rMS-RPBEl run on Er3InN (Pm-3m) finished: N(E) within ~0.2 eV of E_F = 1.788 states/eV per atom, spin polarization around the Fermi energy = -90.79 %, largest on-site spin moment = 2.625 μB